DFT results

* beta-trigermanium tetranitride (P63/m), rhenium at the germanium position (Re(Ge)), 1 out of 18: M11 theoretical HOMO-LUMO energy gap ΔEHL 7.073 eV, total magnetic moment per cell 1 Bohr magnetons, highest spin moment of any atom 0.887 Bohr magnetons